{"compound": "amorphous Al2O3 on β-Ga2O3(-201)", "system": "O atom (bonded to 2 Al at 1.76 to 1.78 Å with an angle of 127°; 4.8 Å from the defect's centre; 1.0 Å into the amorphous Al2O3 from the interface) at an O vacancy (charge 0; 1.0 Å into the amorphous Al2O3 from the interface) in a stack", "method": "HSE06 ΔSCF", "remark": "atoms' shifts narrowly missed their lab check; one small model of the interface; the glass has partly ordered", "XPS binding-energy shift of O 1s from the same atom's defect-free value [eV]": 0.04}
{"compound": "non-crystalline In–Ga–Zn oxide with [In]:[Ga]:[Zn] = 2:3:1", "system": "In atom (with a share of the trapped electrons; neighbours O at 2.12, 2.12, 2.13 and 2.16 Å; nearest metal Ga at 3.07 Å; 2.04 Å from the defect) at an O vacancy (charge 0; the missing O was bonded to 2 In and 2 Ga; nearest metals Ga at 1.6 Å, In at 2.0 Å, In at 2.2 Å, Ga at 2.2 Å and Zn at 3.5 Å)", "method": "LAK ΔSCF on r2SCAN geometries", "remark": "not checked against measurements; a learned potential made the glass", "In 3d core-level shift (CLS) from the mean In binding energy in the pristine film [eV]": -0.22}
{"compound": "otherwise H-covered diamond(001)-2×1", "system": "reaction BH3(g) → BH2* + H* (dissociative adsorption) at the two atoms of one dimer (bare C and bare C), 1.01 nm² cell", "method": "rev-vdW-DF2//r2SCAN+rVV10", "remark": "not checked against measurements", "E_ads of the unreacted molecule (negative = bound) [eV]": -0.09, "reaction energy with the separated reactants as the zero of energy, to the product [eV]": -3.58}
{"compound": "M-phase (P21/c) HfO2 (-101) film with 8 layers of metal ions and vacuum on both sides", "system": "double-sided NH3 adsorption, 3 per side per 35 Å² cell", "method": "r2SCAN+rVV10", "remark": "not checked against measurements", "effective coordination number in cation layer 1 from the surface, averaged over both faces": 6.3, "effective coordination number in cation layer 2 from the surface, averaged over both faces": 6.8, "effective coordination number in cation layer 3 from the surface, averaged over both faces": 6.7, "effective coordination number in cation layer 4 from the surface, averaged over both faces": 6.7}
{"compound": "GaAs", "space_group": "F-43m", "system": "interstitial F at the perfect screw dislocation, Burgers vector 1/2⟨110⟩, line along ⟨110⟩, core structure: glide set, reconstructed with a double period, one defect per 16.0 Å of line", "method": "DFT (r2SCAN)", "F nearest-neighbour distance at the dislocation core (q = +1) [Å]": 1.98, "net atomic charge of F at the dislocation core from Löwdin population analysis, charge state +1 [e]": -0.46, "core-centre distance of the minimum-energy site, charge +1 [Å]": 0.7, "excess Voronoi volume of its most stable site in the clean dislocation core, for charge state +1 [%]": 3.7}
{"compound": "HfZrO4", "space_group": "Pc", "system": "Ta on Hf's site, polar orthorhombic phase, Hf and Zr in alternate (001) planes, charge 0, spin 1/2, about C1 symmetry, nucleus: O with 1 Ta at 2.12 Å, 2 Zr at 2.15 to 2.25 Å and 1 Hf at 2.25 Å, 2.12 Å from the atom with the most spin", "method": "hybrid DFT (HSE06)", "principal component of A(¹⁷O) with the smallest absolute value [MHz]": 4.46, "¹⁷O HFC principal value A_ii (second largest in magnitude) [MHz]": 5.41, "principal component of A(¹⁷O) with the largest absolute value [MHz]": -5.75, "core correction A_1c to the ¹⁷O Fermi-contact hyperfine coupling [MHz]": 1.37}
{"compound": "rutile titanium dioxide", "system": "Mo incorporated on the Ti sublattice, net magnetization 2 μB (q = 0), 3 μB (q = -1), metastable geometry for q = 0", "method": "DD-r2SCAN", "remark": "depends on the cell's size; such values missed their lab check", "photon energy of vertical emission on electron capture at charge 0, if radiative [eV]": 0.09, "vertical optical ionization energy, electron to the conduction band, initial charge state -1 [eV]": 1.46}
{"compound": "the reaction Si3H8* + Br* → SiH3SiH2SiH2* + HBr* on Si-terminated tetragonal WSi2(112) precovered with 6.4 Br per nm²", "system": "1.24 nm² cell", "method": "harmonic transition-state theory on r2SCAN+rVV10//rev-vdW-DF2", "remark": "the same calculation in rev-vdW-DF2 missed its lab check on clean surfaces' barriers; the surface itself rearranges; the layer rearranges into a lower form than its reference; the layer has a lower arrangement that the search missed; the barrier may be too high, as the path starts above the reactants' lowest state; the layer rearranges into a higher form than its reference, and a lower one may exist", "log10 of the reverse rate coefficient in s⁻¹ per surface site at 300 °C, for unit coverages of the reacting species": 2.7}
{"compound": "the reaction chd* → cyclo[CH2CHCHCHCHCH]* + H* on Mo(110) precovered with 2.9 (CH3)3CN per nm²", "system": "1.75 nm² cell, chd: 1,3-cyclohexadiene", "method": "rev-vdW-DF2", "remark": "this method missed its lab check on clean surfaces' barriers; any barrier to entering the layer is left out", "transition-state energy referenced to the vapor-phase reactant [eV]": -1.09}
{"compound": "Si(111)-(2×2) with adatoms and rest atoms, originally bare, with an adsorbed HF density of 3.9 nm⁻²", "system": "1.53 nm^2 surface supercell", "method": "r2SCAN+rVV10", "remark": "a rebuilt layer, which a real surface needn't reach; from a provisional projection", "back-bond strength as mean ICOHP before modification, Si–Si bonds that stay intact at surface Si bonding to 1 added H [eV]": -5.26, "avg. ICOHP (Si–Si back bonds, intact), after modification, surface Si bound to 1 added H [eV]": -5.53}
{"compound": "4H-silicon carbide", "space_group": "P6_3mc", "system": "complex formed by Cl incorporated on the C sublattice and a Si-on-C antisite, 4H polytype, charge +2, spin 1/2, on the hexagonal site of C and the quasi-cubic site of C, about Cs symmetry, nucleus: Si with 4 Si at 2.13 to 2.17 Å, part of the defect, 3.41 Å from the atom with the most spin", "method": "hybrid DFT (HSE06)", "remark": "the isotropic part lacks core polarization", "eigenvalue of A(²⁹Si) closest to zero [MHz]": 0.85, "middle principal silicon-29 HFC value by magnitude [MHz]": 1.23, "²⁹Si A-tensor eigenvalue of greatest magnitude [MHz]": 1.40}
{"compound": "IrO2 (iridium oxide)", "space_group": "P4_2/mnm", "system": "Au incorporated on the O sublattice", "method": "DFT (r2SCAN)", "q_Bader(Au) [e]": 0.20, "Au magnetic moment [μB]": 0, "trace of the relaxation volume tensor [Å³]": 13.5, "d_min(Au-Ir) [Å]": 2.33, "d_min(Au-O) [Å]": 2.34}